DFT results

AuSb (gold antimonide) [I4/mmm, No. 139] by DFT (r2SCAN) → lattice constant a 3.978 Å, lattice constant c 11.94 Å, density 11.20 g/cm³, mean distance to the nearest neighbour 2.813 Å